DFT results

According to transition-state theory on r2SCAN+rVV10, the reaction AsH3(g) → AsH2* + H* (dissociative adsorption) at the two atoms of the upper terrace's last dimer (bare Si and bare Si) on clean vicinal Si(001)-2×1 with rebonded SB steps (in-plane supercell area 4.73 nm²) (remark: this method missed its lab check on barriers; the steps were kept buckled, though a level form with spins is lower in some methods) has a log₁₀ of the first-order rate constant for reaction from the adsorbed state, in s⁻¹, at 800 °C of 10.6 and a log₁₀ of the first-order rate constant for reaction from the adsorbed state, in s⁻¹, at 1000 °C of 10.9. According to transition-state theory on ωB97M-V//r2SCAN+rVV10, the reaction O-ZrCl3* + H2O → O-ZrCl2(OH)* + HCl (co-reactant's ligand exchange; following O-H* + ZrCl4 → O-ZrCl3* + HCl; the grafted Zr is bonded to one O and one OH of the surface) on α-cristobalite SiO2(101) surface with a single-silanol density of 4.9 nm⁻² (in-plane supercell area 1.63 nm²) (remark: r2SCAN+rVV10 missed its lab check on barriers; the products lie above the transition state) has a log₁₀ of the first-order rate constant for reaction from the adsorbed state, in s⁻¹, at 400 °C of 7.0.